compound, space group, case, functional, remark, result, lab value
V2B3(010)/NiS(11-20) interface, -, -, r²SCAN+rVV10, -, work of separation per unit area 3.77 J/m^2; shortest film–substrate distance 2.12 angstrom; Φ(V2B3) − Φ(NiS) -1.38 eV, -
Ga4SiO8, "C2/m, #12", (10-1)-oriented surface, r2SCAN, -, γ_surf 1.15 J/m^2, -
InN(10-10) on Sr2NI(0001), -, -, r²SCAN+rVV10 with HSE06 band edges, -, valence band offset Ev(InN) − Ev(Sr2NI) 0.795 eV; conduction band offset Ec(InN) − Ec(Sr2NI) -1.32 eV, -
C2/c GdNbO4(010) on R-3m Bi2Te2S(0001), -, -, r²SCAN+rVV10 with HSE06 band edges, 4f levels left out, valence band offset Ev(GdNbO4) − Ev(Bi2Te2S) -2.77 eV; conduction band offset Ec(GdNbO4) − Ec(Bi2Te2S) 2.18 eV, -
"Cmcm BaPd(010) on Fm-3m TaN(100), fit 2", -, -, r²SCAN+rVV10, -, work of separation per unit area 0.917 J/m^2; shortest film–substrate distance 2.75 angstrom; Φ(BaPd) − Φ(TaN) -0.957 eV, -
Ta2Tc, I4/mmm, "partner: MgO(001), face: (0 0 1)", r2SCAN, -, r²SCAN work of adhesion Wad with MgO(001) 1.73 J/m^2, -
"Cu2SiS3(010) on hexagonal MoTe2(0001), coincidence cell 2", -, -, r²SCAN+rVV10 with HSE06 band edges, -, valence band offset Ev(Cu2SiS3) − Ev(MoTe2) -0.925 eV; conduction band offset Ec(Cu2SiS3) − Ec(MoTe2) 0.373 eV, -
Pb(111) deposited on LaScO3(001), -, -, r²SCAN+rVV10, -, equilibrium interfacial distance d0 2.56 angstrom, -
Fm-3m NaBr(100) on Ia-3 Y2O3(110), -, -, r²SCAN+rVV10, -, work of separation per unit area 0.580 J/m^2; shortest film–substrate distance 2.25 angstrom; interface dipole (ID) 0.713 eV, -
Ni2Si/SiGe(110) metal-semiconductor junction, -, -, r2SCAN, -, interfacial energy σ 1.22 J/m^2, -
Ho2O2Se(0001) on CuGaS2(101), -, -, r²SCAN+rVV10 with HSE06 band edges, 4f levels left out, valence band offset Ev(Ho2O2Se) − Ev(CuGaS2) 0.192 eV; conduction band offset Ec(Ho2O2Se) − Ec(CuGaS2) 0.971 eV, -
Fm-3m Cu(111) on P63mc ZnO(0001)A, -, -, r²SCAN+rVV10 with HSE06 band edges, this method failed a lab check: a barrier's change between two metals on one substrate, Schottky barrier Φn 0.432 eV; Schottky barrier Φp 2.09 eV, "Cu on ZnO: Schottky barrier for electrons 0.45 eV (300 K, vacuum cleaved, I-V)"